Calculated properties

DFT (PBEsol) predicts that SrAl2B2O7 in R32 (remark: doubtful) has a hole mass (harmonic mean over directions) of 4.637 m_e.